Computed values

rhombohedral Lu6O12Ru (space group R-3), neutral Li interstitial, 38-atom host supercell, chemical potentials taken from the elemental phases / AM05 (remark: doubtful: it includes the strain energy of another functional's geometry) / E_form: -2.32 eV
rhombohedral B6La2Y (space group R-3m) / PET-OMat-S (machine-learned potential) / G_VRH: 115.3 GPa / E_Hill: 259.3 GPa / highest zone-center phonon frequency of the computed cell: 607.4 cm-1 / alloy formation enthalpy from the P6/mmm parent compounds YB2 and LaB2: 50.27 meV/atom / Poisson's ratio (Voigt–Reuss–Hill average): 0.124 / vL (polycrystal): 6.684 km/s
tetragonal Cd3MgTe4 (space group I-42m), In substituting for Cd (site 1 of 2), 1 out of 12 / BEEF-vdW (remark: doubtful: the moment doesn't fit the electron count, so bands are partly filled on this k-mesh) / cell spin magnetic moment: 0.500 Bohr magnetons / largest local magnetic moment (spin contribution): 0.111 Bohr magnetons
Sc3NbO (space group R-3m), Ta substituting for Nb, 1 in 7 / PBEsol / substitutional energy: 0.24 eV